DFT results

Compound; Space group; Case; Functional; Remark; Result; measured
5-atom Au cluster on TiN(111) terminated by a complete NH layer at the positions of the next N layer; -; energetically preferred 3D or upright adsorption geometry; r2SCAN+rVV10; an idealized termination; "shortest Au-Au distance in the cluster 2.57 Å; minimum distance to surface N atoms 2.11 Å; sum of the Bader charges of the cluster atoms -0.37 e; Hirshfeld net spin population N↑ − N↓ of the cluster 0.4 Bohr magnetons; cluster–support adhesion energy, E_adh (gas-phase cluster fixed in the adsorbed geometry as reference, positive for binding) 2.67 eV"; -
SiH3OCH(CH2N(CH3)2)(CH3) adsorbed at the δ-Ni2Si(100) facet terminated by nickel atoms (cell edges ordered b < a < c); -; -; detailed balance with unit sticking on RPBE//rev-vdW-DF2; "the same calculation in rev-vdW-DF2 missed its lab check on binding energies; some starts fell apart, so it may be short-lived"; "lg(k_des/s⁻¹) at T = 200 °C 4.1; lg(k_des/s⁻¹) at T = 300 °C 6.8; lg(k_des/s⁻¹) at T = 400 °C 8.6"; -
amorphous Si3N4 with 4.3 NH2 and 4.3 NH per nm²; -; "bis(cyclopentadienyl)dimethylhafnium adsorbed on a full inhibitor layer of butanal (bound by butanal → C4H8O*; 0.9 per nm²), 1.16 nm² cell"; transition-state theory on ωB97M-V//r2SCAN+rVV10; "not checked against measurements; one patch of a glass that a learned potential made; the slab has a lower form; with estimated vibrations"; "Arrhenius desorption activation energy of the intact molecule at 250 °C 0.89 eV; common logarithm of k_des in s⁻¹ for the molecularly adsorbed species leaving intact at 150 °C 7.1; common logarithm of k_des in s⁻¹ for the molecularly adsorbed species leaving intact at 250 °C 9.2; common logarithm of k_des in s⁻¹ for the molecularly adsorbed species leaving intact at 350 °C 10.6"; -
wurtzite GaN; P63mc; Rh on Ga's site; G0W0 from r2SCAN + r2SCAN relaxation energies; "less sure for a partly filled d or f shell; the host's gap may be too narrow; not converged with the cell's size; not checked against measurements"; (+1/+2) CTL above the VBM 1.04 eV; -
antipolar orthorhombic (Pbca) HfO2 with Nd on 18.8% of the cation sites and compensating vacancies on 4.69% of the O sites; -; stress-free, one quasi-random Hf26Nd6O61 cell; r2SCAN+rVV10; the antipolar phase is strongly distorted; "Bader charge of Nd (average) 2.19 e; Bader charge of Hf (average) 2.72 e; Bader charge of O (average) -1.38 e"; -
N_O in a-Ga2O3; -; in place of an O atom that had three Ga nearest neighbors at 1.83, 1.93 and 1.95 Å; DD-PBE0; "a learned potential made the glass; not checked against measurements, and a related check on crystals missed; one site in one model"; "incorporation energy of ½N2 into the O vacancy (initial charge 0, final charge -1, Fermi energy at the CBM, negative if exothermic) -2.00 eV; incorporation energy of ½N2 into the O vacancy (initial charge +2, final charge -1, Fermi energy at the CBM, negative if exothermic) -4.27 eV"; -
gas-phase reaction In(OMe)3 + NH3 → In(NH2)(OMe)2 + MeOH; -; -; ωB97M-V//PBE0-D3(BJ); "not checked against measurements; the saddle lies below the separated products; the reactants first form a complex; the barrier from the reactants' complex may be much higher"; "enthalpy of activation, ΔH‡, at T = 298 K for a single step, with separated reactants as the zero of enthalpy -43.4 kJ mol⁻¹; apparent Gibbs free energy barrier of the single step at 298 K and 1 bar, relative to infinitely separated reactants 1 kJ mol⁻¹; apparent Gibbs free energy barrier of the single step at 500 K and 1 bar, relative to infinitely separated reactants 31 kJ mol⁻¹; apparent Gibbs free energy barrier of the single step at 700 K and 1 bar, relative to infinitely separated reactants 61 kJ mol⁻¹"; -
a-Al2O3 with a surface OH coverage of 7.2 per nm²; -; "reaction AlMe2(OiPr) → AlC5H13O(H)* (in which the surface's O-H bond parts, with what it took from the surface in brackets; AlMe2(OiPr) = isopropoxodimethylaluminium), surface cell area 1.11 nm², p = 10 Pa"; transition-state theory on optB88-vdW//r2SCAN+rVV10; "r2SCAN+rVV10 missed its lab check on sticking probabilities; includes a surface proton's move; no saddle was found; one patch of a glass that a learned potential made; the product can fall back, so it assumes a further step that takes 1 s; the slab has a lower form"; "log10 of the site-normalized net reaction rate in s⁻¹ at 150 °C, with competing channels neglected 0.2; log10 of the site-normalized net reaction rate in s⁻¹ at 250 °C, with competing channels neglected 0.3; log10 of the site-normalized net reaction rate in s⁻¹ at 350 °C, with competing channels neglected 0.3; log10 of the site-normalized net reaction rate in s⁻¹ at 450 °C, with competing channels neglected 0.1"; -
interstitial H near the interface of amorphous HfO2 on amorphous Al2O3; -; 0.8 Å into the amorphous Al2O3 from interface 2, bonded to 1 O at charge +1, bonded to 2 Hf at charge -1; HSE06 hybrid DFT; "one site in one model; a metastable level; the H stays a proton, with its electrons on the stack's own atoms; a charge may be bound only by the small cell; its depth differs with its charge; this method missed its lab check"; "(+1/0) charge transition level above the a-HfO2 VBM 4.95 eV; depth of the (+1/0) defect level below the conduction band edge of amorphous HfO2 0.60 eV; (+1/0) charge transition level above the a-Al2O3 VBM 4.74 eV; depth of the (+1/0) defect level below the conduction band edge of amorphous Al2O3 0.70 eV"; -
reaction Si2H6* → 2 SiH3* on Si-terminated C54-TiSi2(111) precovered with 4.4 CH3CH(CH3)O per nm²; -; 1.36 nm² of surface per periodic cell; optB88-vdW//rev-vdW-DF2; "not checked against measurements; the surface itself rearranges; the layer rearranges into a lower form than its reference; an adsorbed state may be short-lived; the layer has a lower arrangement that the search missed; the search may have missed a lower arrangement of the layer"; reaction energy with each species adsorbed separately 0.96 eV; -
surface reaction NH_ad → H_ad + N_ad on the mixed Ru–Si termination of RuSi(110) (structure type CsCl); -; -; harmonic transition-state theory on RPBE//rev-vdW-DF2; -; "log10(kf/s⁻¹) at 200 °C -0.4; log10(kf/s⁻¹) at 300 °C 2.0; log10(kf/s⁻¹) at 400 °C 3.7; log10 of the reverse rate constant in s⁻¹ at 300 °C, per site at unit coverages 6.3"; -
calcium-doped Hf0.5Zr0.5O2 in the polar Pca2_1 phase, Ca on 3.12% of cation sites with compensating V_O on 1.56% of O sites; -; biaxially strained (-3%) (001) film, single Zr16Hf15CaO63 SQS, coherent polarization reversal, O-crossing path through Pbcm (cation planes traversed); DFT (PBEsol); "the same calculation in r2SCAN+rVV10 missed its lab check; real films switch at far lower fields"; "intrinsic switching field from the maximum slope of the energy path, forward 18.1 MV/cm; intrinsic coercive field from the maximum slope of the switching path, backward 19.9 MV/cm"; -
Cl8 Nb3; P-3m1; -; rev-vdW-DF2; "not checked against measurements; open d shells are described poorly without a U"; E_form -1.49 eV/atom; formation enthalpy = -1610 kJ/mol (Cl8 Nb3 type)
α-quartz GeO2; P3121; vacancy of Ge, charge -1, spin 1/2, about C1 symmetry, nucleus: Ge with 4 O at 1.74 to 1.77 Å, 1.77 Å from the atom with the most spin; DD-PBE0 on HSE06 geometries; "this charge is never the stable one; the isotropic part lacks core polarization"; "⁷³Ge isotropic HF parameter a 26.8 MHz; anisotropic ⁷³Ge hyperfine coupling constant b (A∥ = a + 2b) -0.60 MHz"; -
one Mo atom on free-standing monolayer 1H-MoS2 with Re in place of one Mo; -; at its adsorption site; r2SCAN+rVV10; this method missed its lab check; magnitude of z relative to the sheet midplane 2.60 Å; -
HCOOH* dissociation to CHOH* + O* on CO/Ru(0001) with 5.9 CO species/nm²; -; 1.02 nm² of surface per periodic cell; optB88-vdW//rev-vdW-DF2; "the same calculation in rev-vdW-DF2 missed its lab check on clean surfaces' barriers; an adsorbed state may be short-lived"; activation energy of the reverse reaction from the separately adsorbed products 1.35 eV; -
amorphous InGaZnO4 with 6.9 OH per nm²; -; "surface Zn atom (bonded to H and 3 O; 3.4 Å below the adsorbate-free surface's top heavy atom) beside intact adsorbed SiHCl3, coverage 0.86 per nm²"; PBEsol ΔSCF on r2SCAN+rVV10 geometries; "its lab check passed, but had no case like this; one small patch, and a learned potential made the glass; the surface is metastable, as it has a lower form; its calibration, in a metal, may not carry over; at best metastable, as a reacted form is lower; a bond of the surface opens"; Zn 2p3/2 core-level binding energy (CLBE, from the surface's pre-adsorption vacuum level, aligned to one measured peak) 1025.98 eV; -
Cl at the Ir/TiN coincidence phase boundary with (111) planes facing each other and N-terminated TiN; -; areal solute density 1/1.02 nm⁻², commensurate 16:13 surface cells, θ = 13.9°, ε(TiN) = 0.8%, 0.8%; r2SCAN meta-GGA; "this method missed its lab check; an idealized interface, with no sites tried inside the TiN"; "Rice-Wang ΔW_sep per solute, solute retained on the cleaved TiN surface (< 0 embrittling) -2.42 eV; ΔW_sep/A, solute on the TiN fracture surface -0.38 J m-2"; -
Nb1 S2 Sn1; P63/mmc; at the r2SCAN equilibrium geometry; LAK; -; "ρλ along the a axis at constant λ 16.3 ×10⁻¹⁶ Ω m²; resistivity–mean free path product for transport along c, constant-λ approximation 74.6 ×10⁻¹⁶ Ω m²; ρ×λ figure of merit (constant mean free path, from the isotropic average of the conductivity tensor) 22.0 ×10⁻¹⁶ Ω m²"; -
free-standing (001) slab of polar orthorhombic (Pca21) Hf0.5Zr0.5O2 with 8 cation layers; -; polar axis [001], Hf planes alternating with Zr planes, 1×2 cell, 1 × (O²⁻ adsorbed on the + face, O²⁻ removed from the − face) per 53 Å² cell; one-shot HSE06 on r2SCAN+rVV10 orbitals and geometries; not checked against measurements; "E_surf (mean of both faces) 1.83 J m-2; E − E(bulk monoclinic P21/c) 444.9 meV per cation; ΔE_bulk of the parent phase relative to the m-phase (P21/c) 66.7 meV per cation"; -
the aqueous oxidation of the Ga-As bond of Ga(OH)2(H2O)-AsH2 (a cluster model of GaAs) by H2O2 with H3O⁺; -; 3 further explicit waters, etchant at 1 mol/L, its parts already together, an alternative to the lowest path found, one-step oxidation; ωB97M-V/SMD//B3LYP-D4; "this method missed its lab check; a closed shell was kept, though an open one is lower; probably too high, as this functional overestimates saddles with a long O-O bond; the metal has fewer neighbors than in many solids, so may react far more easily than its film; the metal may hold too few waters; ωB97M-V's barriers on metals are below measured ones"; Gibbs energy of activation at 25 °C taken as the largest increase from the reactants or any preceding minimum 131.1 kJ mol⁻¹; -
amorphous In-Ga oxide (In:Ga = 1:2); -; "H atom (neighbours Ga at 1.79 Å (which has 3 O), In at 1.79 Å (5 O); nearest O at 2.50 and 2.50 Å) at an O vacancy holding one H (charge -1; as H on metal; the missing O was bonded to 2 In and 1 Ga; nearest metals Ga at 1.5 Å, In at 2.0 Å, In at 2.4 Å, Ga at 3.0 Å and Ga at 3.4 Å)"; r2SCAN meta-GGA; "such values missed their lab check, which had only other elements; a learned potential made the glass; metals trap two of the electrons, and in HSE06 such forms are almost never as stable as charge +1"; "²H C_Q 0.083 MHz; η (EFG) 0.03"; -
the aqueous cleavage of the Si-N bond of Si(NH2)2-NH in the ring Si(NH2)2NH(SiH2NH)2 (a cluster model of silicon nitride) by F⁻; -; 3 further explicit waters, etchant at 1 mol/L, associative path; ωB97M-V/C-PCM//B3LYP-D4; this method missed its lab check; "relative Gibbs energy of the pre-reactive complex (25 °C, separated reactants as zero) 33.5 kJ mol⁻¹; relative free energy ΔG of the adduct IM1 at 25 °C (separated reactants taken as zero) 51.9 kJ mol⁻¹; Gibbs free energy of the second transition state (H transfer) relative to the separated reactants at 25 °C 83.4 kJ mol⁻¹; Gibbs free energy change from the separated reactants to the second intermediate, an adduct, at 25 °C 77.0 kJ mol⁻¹; G_rel of the 3rd intermediate (adduct, T = 25 °C, zero at isolated reactants) 77.8 kJ mol⁻¹; ΔG(separated reactants → Si-N cleavage TS3) at 25 °C 83.4 kJ mol⁻¹"; -
an extra Sn atom in amorphous SiOₓ with x = 1.5; -; charge 0, mean over cells; r2SCAN meta-GGA; "the glass is a bond-switching model; an electronic state is unsure"; "total magnetic moment at the transition state of migration 0 Bohr magnetons; minimum Sn–neighbour separation at the saddle point of the migration path 2.33 Å; distortion energy of the amorphous matrix at the saddle point for migration 1.53 eV"; -